Calculated properties

Task: estimate the r²SCAN result for Sr on Al's site in luzonite Ga3AlAs4 (P-43m) (an ordered alloy) (remark: this charge state isn't settled).
Answer: Q_Bader(Sr), q = +1 1.39 e